First-principles data

Formula; Space group; System; Theory; Remark; Result
HgAlGa3Sb4Te; Pm; -; SevenNet-l3i5 (machine-learned potential); -; formation energy referenced to the R3m phases of HgGa₄Sb₄Te and HgAl₄Sb₄Te -0.840 meV atom⁻¹
MgAuP; P3m1, #156; point defect Mg_Au (q = 0) (3-fold site), 24-atom supercell, referenced to the pure elements; DFT (LDA); doubtful: it includes the strain energy of another functional's geometry; formation energy -0.7 eV
PbO; I4/m; Bi substituting for Pb, 1 in 12; PET-OMat-S (machine-learned potential); doubtful: it includes the strain energy of another functional's geometry; ΔE_sub 0.6 eV
MnRh₅In₄; P4/mmm, #123; (110) surface, film 8.9 angstroms in thickness; hybrid DFT (HSE06); -; calculated band gap 0.0 eV
As₂Se₃; P3̄m1, #164; isolated sheet, 2 layers thick; DFT (LDA); -; ionisation energy 5.3 eV
HfSe; I41md; (100) surface, 10.6 Å film; DFT (r2SCAN); -; surface energy γ 1.4 J m⁻²
Hg₂ZnTe₃; I4̄m2, #119; (100) surface, film 4.5 angstroms in thickness; PET-MAD-S 1.6 (machine-learned potential); -; surface energy γ 0.2 J m⁻²
Y2CrMnO6; P21/c; -; HSEsol; not the ground state; calculated band gap 2.3 eV
BeZn2Te3; Imm2; (100) surface, 10.4 Å film; DFT (r2SCAN); -; surface energy γ 0.3 J m⁻²
Rb₂NbBr₄I₂; I4/mmm, #139; point defect V_Rb (q = 0), 36-atom supercell, referenced to the pure elements; r²SCAN+SOC; doubtful: it includes the strain energy of another functional's geometry; formation energy 2.9 eV
Au₆In₃Sb₂; P2₁/c, #14; -; DFT-PBEsol; without LO-TO splitting; highest Γ-point phonon frequency 162 1/cm
MgPtSn; P6̄2m, #189; (101̄0) surface, film 17.2 angstroms in thickness; MS-PBEl; doubtful: it includes the strain energy of another functional's geometry; surface energy γ 1.2 J m⁻²
NbW₃; Fm3̄m, #225; (110) surface, film 9.0 angstroms in thickness; PET-OMAD-S (machine-learned potential); -; surface energy γ 3.2 J m⁻²
Ti4Ir3; -; (10-10) film, about 13 Å thick; DFT-PBEsol; -; "lattice constant a 4.419 Å; b-axis length 7.452 Å; nearest-neighbor distance averaged over all atoms 2.528 Å; thickness between the outermost atoms 12.27 Å"
ScHfAg; Pnma; (100) surface, 9.5 Å film; r²SCAN+D3(BJ)-ATM; -; work function φ 3.5 eV
NbWMo₂Si₂Ge₆; Imm2, #44; -; DFT-PBEsol; -; "reflectivity at 589 nm 56.95 %; refractive index n (λ = 589 nm) 5.393; k at 589 nm 3.040; refractive index n (λ = 193 nm) 2.048; k at 193 nm 3.951"
MgZn₂Al₂; I4/mmm, #139; -; DFT (r2SCAN); -; density of states within about 0.4 eV of the Fermi energy 0.278 states/eV per atom
ordered Mg₀.₅Zn₀.₅Rh₂Ga; P4/mmm, #123; point defect Hg_Zn, 1 in every 4 substituted; DFT-PBEsol; -; ΔE_sub 1.6 eV
La3ScZn4; P4/mmm; Zr substituting for Sc, 1 in 4; hybrid DFT (HSE06); -; density of states within about 0.4 eV of the Fermi energy 0.809 states/eV per atom
HfNb₃V₂N₆; P3m1, #156; point defect Vac_N (q = 0) (site 1 of 6), 48 atoms/cell; rMS-RPBEl; -; density of states within about 0.4 eV of the Fermi energy 0.369 states/eV per atom
SrRuRhP2; I-4m2; (100) surface, 7.9 Å film; r²SCAN+SOC; -; density of states within about 0.2 eV of the Fermi energy 0.453 states/eV per atom
Mg₃Cd₃Se₄Te₂; P3m1, #156; -; DFT (r2SCAN); -; "calculated widest DOS gap near the Fermi level E_F 1.060 eV; calculated HOMO-LUMO gap 1.060 eV"
NiSnBi; R3̄m, #166; (112̄0) surface, film 8.5 angstroms in thickness; hybrid DFT (HSE06); doubtful: it includes the strain energy of another functional's geometry; surface energy γ 0.7 J m⁻²
Sc₂C; R3̄m, #166; point defect Scᵢ (q = 0), 36 atoms/cell; hybrid DFT (HSE06); -; density of states within about 0.4 eV of the Fermi energy 0.374 states/eV per atom